Relaxed structures from a DFT study of Be on Si's site next to interstitial H in SiC (P63mc); 4H polytype, on the Si site with 4 C at 1.89 to 1.90 Å

They can include metastable forms, forms that only their symmetry keeps from distorting, and reference structures, such as a clean host or a free molecule. Many lattices were held, and may come from another functional. Learned potentials proposed many of the starting structures, and made any amorphous part.

A supercell with the defect (1 Be, 80 C, 1 H and 79 Si atoms, charge -1), relaxed in r2SCAN:
161
Lattice="-6.1558 10.6622 0 7.6948 -2.6655 -10.0772 -12.3116 -5.3311 0" pbc="T T T"
Si -3.078 -5.344 -10.076
Si -0.009 -5.328 -10.071
Si -7.692 -2.664 -10.076
Si -1.529 -2.661 -10.075
Si 1.536 -2.663 -10.07
Si 4.619 -2.663 -10.072
Si -9.229 0 -10.072
Si -6.155 -0.004 -10.075
Si -3.079 -0.01 -10.071
Si 0.001 -0.006 -10.071
Si 3.079 0 -10.076
Si -10.768 2.669 -10.071
Si -7.696 2.666 -10.075
Si -4.62 2.663 -10.072
Si -1.54 2.66 -10.069
Si 1.541 2.664 -10.071
Si -3.082 5.332 -10.069
Si 0.002 5.331 -10.069
C -6.154 -5.329 -8.191
C -3.079 -5.341 -8.227
C -7.694 -2.668 -8.188
C -4.625 -2.661 -8.227
C -1.533 -2.662 -8.225
C 1.538 -2.667 -8.183
C 4.617 -2.664 -8.185
C -9.232 0 -8.186
C -6.152 0 -8.186
C -3.079 -0.004 -8.186
C -0.002 -0.001 -8.183
C 3.079 0 -8.188
C -10.774 2.67 -8.184
C -7.693 2.669 -8.186
C -4.618 2.665 -8.185
C -1.541 2.663 -8.183
C 1.538 2.665 -8.185
C -6.16 5.332 -8.186
C -3.081 5.331 -8.183
C -0.001 5.331 -8.183
Be -3.083 -3.558 -8.07
Si -4.587 -6.188 -7.576
Si -6.115 -3.542 -7.577
Si -0.042 -3.542 -7.574
Si -7.689 -0.891 -7.562
Si -4.608 -0.931 -7.576
Si -1.551 -0.931 -7.575
Si 1.536 -0.89 -7.56
Si 4.625 -0.883 -7.561
Si -9.233 1.783 -7.562
Si -6.16 1.774 -7.561
Si -3.082 1.767 -7.558
Si -0.002 1.771 -7.558
Si 3.083 1.778 -7.56
Si -4.628 4.445 -7.558
Si -1.542 4.441 -7.557
Si 1.54 4.443 -7.558
Si -7.727 4.471 -7.576
Si -3.083 7.112 -7.558
Si 0.004 7.113 -7.559
H -3.053 -3.523 -6.499
C -7.692 -6.217 -5.665
C -9.233 -3.554 -5.665
C -6.149 -3.55 -5.665
C -10.774 -0.889 -5.665
C -7.695 -0.889 -5.665
C -4.618 -0.896 -5.664
C -1.54 -0.896 -5.663
C 1.54 -0.888 -5.663
C -12.312 1.778 -5.664
C -9.235 1.778 -5.665
C -6.158 1.777 -5.663
C -3.081 1.774 -5.662
C -0.002 1.776 -5.663
C -10.767 4.448 -5.665
C -7.702 4.447 -5.665
C -4.622 4.443 -5.662
C -1.542 4.442 -5.663
C -6.163 7.113 -5.661
C -3.079 7.11 -5.662
C -3.077 -3.551 -5.423
Si -6.149 -5.326 -5.045
Si -7.69 -2.667 -5.044
Si -4.641 -2.65 -4.991
Si -1.513 -2.651 -4.985
Si -9.232 0.001 -5.042
Si -6.153 -0.002 -5.044
Si -3.079 -0.008 -5.044
Si -0.003 -0.003 -5.044
Si 3.081 0 -5.042
Si -10.772 2.671 -5.044
Si -7.696 2.67 -5.044
Si -4.619 2.664 -5.04
Si -1.542 2.663 -5.041
Si 1.539 2.665 -5.042
Si -9.234 5.305 -4.993
Si -6.163 5.335 -5.044
Si -3.082 5.331 -5.041
Si -0.001 5.332 -5.041
Si -4.62 7.997 -5.042
Si -1.538 8 -5.042
C -9.231 -5.332 -3.155
C -10.773 -2.667 -3.157
C -7.694 -2.666 -3.153
C -12.314 -0.001 -3.157
C -9.233 0 -3.156
C -6.155 -0.002 -3.153
C 0 -0.002 -3.153
C -13.849 2.668 -3.155
C -10.772 2.665 -3.153
C -7.696 2.667 -3.153
C -4.618 2.664 -3.15
C -1.541 2.663 -3.154
C -3.081 5.33 -3.155
C -4.63 -2.659 -3.111
C -3.078 -0.003 -3.149
C -12.31 5.331 -3.15
C -9.234 5.316 -3.113
C -6.158 5.331 -3.149
C -7.68 8.004 -3.107
C -4.615 7.997 -3.148
Si -10.771 -4.446 -2.525
Si -7.693 -4.442 -2.518
Si -12.312 -1.779 -2.521
Si -9.234 -1.778 -2.521
Si -6.164 -1.773 -2.501
Si -3.078 -1.775 -2.502
Si -13.853 0.889 -2.526
Si -10.773 0.887 -2.521
Si -7.691 0.89 -2.525
Si -4.617 0.886 -2.518
Si -1.538 0.887 -2.519
Si -9.234 3.544 -2.502
Si -15.386 3.554 -2.519
Si -12.309 3.553 -2.518
Si -6.157 3.553 -2.518
Si -3.078 3.553 -2.519
Si -10.775 6.217 -2.503
Si -7.692 6.217 -2.502
Si -4.617 6.219 -2.518
Si -6.146 8.89 -2.499
C -10.771 -4.453 -0.643
C -12.312 -1.778 -0.638
C -9.233 -1.778 -0.637
C -6.161 -1.774 -0.612
C -13.859 0.893 -0.643
C -10.773 0.888 -0.637
C -7.685 0.893 -0.641
C -4.615 0.887 -0.623
C -1.537 0.887 -0.624
C -9.233 3.547 -0.613
C -15.387 3.554 -0.624
C -12.31 3.553 -0.624
C -6.155 3.554 -0.622
C -3.077 3.554 -0.626
C -13.85 6.22 -0.623
C -10.774 6.218 -0.612
C -7.694 6.217 -0.611
C -4.618 6.22 -0.623
C -9.234 8.886 -0.611
C -6.15 8.887 -0.61
Si -13.844 -2.662 0
Si -12.322 0.005 0.001
